Simulation summary

Rb2Pt(IO3)6 in R-3, #148
functional: r²SCAN
first-order pressure coefficient of the electronic gap: 27.6 meV/GPa
computed band gap volume deformation potential: -0.77 eV
computed volume deformation potential of the minimum direct band gap: -0.74 eV
bulk modulus (K): 27.9 GPa